Simulation summary

InMe3 adsorbed on bare bixbyite In2O3(111), non-dissociative adsorption, θ = 0.56 nm⁻²
functional: r2SCAN+rVV10
remark: at best metastable, as a reacted form is lower in r2SCAN+rVV10
deformation energy of the substrate: 0.36 eV
distortion energy of the adsorbate, E_dist,ads: 1.04 eV
interaction energy of the deformed adsorbate and surface: -3.04 eV
E_c^nl contribution to E_ads: -0.47 eV

H3O⁺-assisted cleavage of the Si–N bond of Si(NHSiH3)2(NH2)-NHSiH3 (a Si3N4 model cluster) by HF in water, 3 more waters included explicitly, 1 mol dm⁻³ etchant with its components already associated, proceeds associatively
functional: ωB97M-V/SMD//B3LYP-D4
remark: this method missed its lab check
Gibbs free energy of association of the separated reactants into the reactant complex at 25 °C: -27.4 kJ/mol
ΔG‡(TS1) relative to separated reactants (Si–F formation + 3 H transfers, 25 °C): -8.0 kJ/mol
relative Gibbs energy of intermediate 1 (adduct, 25 °C, separated reactants = 0): -55.9 kJ/mol
G(INT2, adduct) − G(separated reactants) at 25 °C: -80.4 kJ/mol
free energy of the third transition state (Si-N bond breaking) with respect to the isolated reactants at 25 °C: -49.4 kJ/mol
relative Gibbs energy of the post-reaction complex (25 °C, separated reactants as zero): -108.0 kJ/mol